Pb3Mg3(TeO6)(PO4)2 (P321, No. 150) | DFT-r2SCAN | maximum longitudinal piezoelectric modulus e: 0.61 C/m² | largest longitudinal piezoelectric charge coefficient: 16.6 pC/N | absolute hydrostatic piezoelectric constant dh: 0.0 pC/N | effective g33 along the optimum direction: 59.3 mV m/N | max. thickness-mode k²: 1.4 % | maximum squared thickness-shear coupling factor: 11.1 %
Sr2GeSe2S2 (Ama2, No. 40) | r2SCAN+rVV10 and r2SCAN | maximum longitudinal piezoelectric modulus e: 0.51 C/m² | largest longitudinal piezoelectric charge coefficient: 10.4 pC/N | maximum shear piezoelectric response d_shear: 21.5 pC/N | absolute hydrostatic piezoelectric constant dh: 3.4 pC/N | effective g33 along the optimum direction: 98.2 mV m/N | max. thickness-mode k²: 3.5 %
BaSnTeO6 (P312, No. 149) | DFT-r2SCAN | maximum longitudinal piezoelectric modulus e: 0.18 C/m² | largest longitudinal piezoelectric charge coefficient: 1.9 pC/N | maximum shear piezoelectric response d_shear: 3.9 pC/N | absolute hydrostatic piezoelectric constant dh: 0.0 pC/N | effective g33 along the optimum direction: 20.9 mV m/N | max. thickness-mode k²: 0.2 %
LaCoIrO6 (P312, No. 149) | r2SCAN+U and HSE06 | maximum longitudinal piezoelectric modulus e: 0.08 C/m² | largest longitudinal piezoelectric charge coefficient: 2.7 pC/N | maximum shear piezoelectric response d_shear: 11.4 pC/N | absolute hydrostatic piezoelectric constant dh: 0.0 pC/N | effective g33 along the optimum direction: 16.6 mV m/N | max. thickness-mode k²: 0.0 %